{"formula": "Os", "sg": "P63/mmc", "case": "free-standing 3.02 nm thick (0001) film, 14 atomic layers, 300 K, current along [11-20]", "xc": "RPBE on rescaled r2SCAN geometries", "remark": "not checked against measurements", "width-normalised Sharvin conductance GSh/W [G₀/nm]": 48.0, "Sharvin conductance per unit area [×10¹⁵ S/m²]": 1.22, "area-normalized ballistic conductance relative to bulk": 1.04, "(σ/τ)/(σ/τ)_bulk at equal constant τ": 0.974}
{"formula": "Ir(C2H4) adsorbed on Si-terminated IrSi(011) (axes b < a < c)", "xc": "rev-vdW-DF2", "q_ads (Bader) [e]": -0.54, "work-function difference between the surface with and without the adsorbate, one adsorbate per 1.57 nm² [eV]": -0.25, "largest harmonic frequency of the adsorbed species [1/cm]": 3102}